Computed values

When a Hf interstitial in m-hafnium(IV) oxide (charge +1, spin 1/2, about C1 symmetry, nucleus: Hf with 7 O at 2.04 to 2.25 Å, 5.26 Å from the atom with the most spin) is calculated with hybrid DFT (HSE06) (remark: hardly checked against measurements for such a metal; the orbital term is left out, and may be large; the isotropic part lacks core polarization), the ¹⁷⁷Hf Fermi contact hyperfine interaction is 13.3 MHz and the ¹⁷⁷Hf dipolar HFC A_dip (A∥ = A_iso + 2A_dip) is 0.48 MHz.